- ordered MgS₀.₂₅Se₀.₇₅ [Amm2, No. 38], +3.6% (001) biaxial strain: DFT (r2SCAN) atomic volume 26 Å³ per atom
- RuSn₂ [P4/mmm, No. 123]: DFT (r2SCAN) density ρ 9.075 g/cc, average distance from each atom to its closest neighbor 2.779 angstrom, a-axis length 3.178 angstrom, cell parameter along the c axis 6.131 angstrom, mean distance d_avg of the 5 nearest atoms from the Sn site 2.796 angstrom
- RhPt₈ [I4/mmm, No. 139], +1.5% [001] uniaxial strain, lateral dimensions fixed: r²SCAN+SOC electronic density of states near the Fermi level (within about 0.2 eV) 1.687 states/eV per atom, strain energy 3.748 meV atom⁻¹, tension-positive uniaxial stress 4.975 GPa
- BaLa₂O₂ [I4/mmm, No. 139], +2% (110) biaxial strain: DFT (r2SCAN) a-axis length 4.213 angstrom, cell parameter along the c axis 20.23 angstrom, density ρ 4.137 g/cc, average distance from each atom to its closest neighbor 2.757 angstrom, distance from barium to the closest atom in its first coordination shell 4.213 angstrom, maximum first-shell bond length around barium 4.213 angstrom
- Au₂ZnSiS₃Te [Cm, No. 8]: DFT (PBEsol) density ρ 6.699 g/cc, average distance from each atom to its closest neighbor 2.292 angstrom, a-axis length 8.347 angstrom, lattice constant b 7.702 angstrom, cell parameter along the c axis 6.770 angstrom, angle between the a and c axes of the conventional cell 125.9 °
- Sn2Ta2Se7Te [Pm]: HSE06+D3(BJ) computed band-gap energy 0.0 eV
- Y2HfTaZn12 [P-6m2]: MACE-MPA-0 (machine-learned potential) atomic volume 17 Å³ per atom
- Cd₄HgZnTe₆ [P3m1, No. 156]: SG4 elastic Debye temperature θ_D 155.9 K